DFT results

Calculations on IrPtSi2 in P21/c (2/2 superlattice) with PBEsol yield a cell volume per atom of 14.5 Å^3/atom. Calculations on Sc3BiSbTe in P2/c (2/2 superlattice) with PET-OMAD-S (machine-learned potential) yield a ΔE_f of -1.00 eV/atom. Calculations on IrSeF in P3m1 with HSE06+D3 yield an a-axis lattice constant of 3.463 Å, a lattice constant c of 4.927 Å, a density of 9.419 g/cm3, an average nearest-neighbor distance of 2.317 Å and a mean nearest-neighbour (NN) distance of selenium for a coordination number of 3 of 2.358 Å. With PBEsol, we obtain for Cu3In in Pmmn a calculated band-gap energy of 0.00 eV. Calculations on Ti3Ge in Pm-3n with r²SCAN yield a density of states N(E) averaged over approximately E_F ± 0.4 eV of 1.332 states/eV per atom. Calculations on Cu3Au-type NbIr3 with PBEsol yield a ΔE_f of -0.62 eV/atom. With rSCAN, we obtain for BaAu2AlGa in Pmm2 (1/1 superlattice) a cell volume per atom of 22.8 Å^3/atom. With r²SCAN, we obtain for ordered FrZn0.5Cd0.5As in P-6m2 (1/1 superlattice) a Hill-averaged shear modulus G_H of 16.87 GPa, a Young's modulus E in the Hill approximation of 42.47 GPa, a single-crystal elastic constant C11 of 69.50 GPa, a single-crystal elastic constant C12 of 29.58 GPa, a single-crystal elastic constant C13 of 8.36 GPa and a single-crystal elastic constant C33 of 45.37 GPa. Calculations on Po3AsP in P2/c (2/2 superlattice) with rev-vdW-DF2 yield a cell volume per atom of 29.6 Å^3/atom. Calculations on FeCoC in P2/m (1/1 superlattice) with PBEsol yield a magnetization M of 0.49 μ_B/atom. With r²SCAN, we obtain for CaLaCu2Ge4 in Amm2 a cell volume per atom of 19.6 Å^3/atom. Calculations on Y2FeAg in P4/mmm with PET-OMat-S (machine-learned potential) yield a Hill-averaged shear modulus G_H of 24.90 GPa, a Young's modulus E in the Hill approximation of 66.84 GPa, a single-crystal elastic constant C11 of 121.3 GPa, a single-crystal elastic constant C12 of 40.15 GPa, a single-crystal elastic constant C13 of 57.89 GPa and a single-crystal elastic constant C33 of 84.57 GPa. Calculations on ordered MoAs0.5P0.5 in Pmm2 (1/1 superlattice) with PBEsol yield a bulk modulus B of 217 GPa. With TASK, we obtain for MoWIrPt5 in Cm (2/2 superlattice) a calculated band-gap energy of 0.00 eV. With PBEsol, we obtain for SrIrRhB2 in F222 (1/1 superlattice) a calculated band-gap energy of 0.00 eV. Calculations on CsRbMgCdSb2 in Pmm2 (1 + 1 superlattice) with PBEsol yield a Hill-averaged shear modulus G_H of 11.94 GPa, a Young's modulus E in the Hill approximation of 29.86 GPa, a highest phonon frequency at q = 0 for the cell used in the calculation of 229.1 cm⁻¹, a VRH Poisson's ratio of 0.251, a polycrystalline longitudinal sound velocity of 2.726 km/s and a transverse elastic wave velocity in the polycrystal of 1.573 km/s. Calculations on HfNi2Si2 in I4/mmm with MACE-MPA-0 (machine-learned potential) yield a cell volume per atom of 13.6 Å^3/atom. Calculations on LaPdGa2Ge in Imm2 with vdW-DF-C09 (remark: doubtful: it includes the strain energy of another functional's geometry) yield a ΔE_f of -0.74 eV/atom. With HSE06+D3, we obtain for an atomically thin sheet of GaTeSiAs (parallel-stacked bilayer, Te on top of Si) (remark: doubtful) an electron affinity of 4.36 eV. Calculations on YBiO3 in P3m1 (1/1 superlattice) with r²SCAN yield a bulk modulus B of 127 GPa. Calculations on CoNi3Se2S2 in Cmm2 (1/1 superlattice) with rVV10 yield a ΔE_f of -0.34 eV/atom. Calculations on Hf2Ir3 in I4/mmm with r²SCAN yield a density of states N(E) averaged over approximately E_F ± 0.4 eV of 0.716 states/eV per atom. Calculations on LiBS2 (lithium metathioborate) in I-42d with r2SCAN+D4 yield a CBM effective mass of 0.41 m₀. With OFR2, we obtain for GePoTe in P21/m a calculated band-gap energy of 0.00 eV.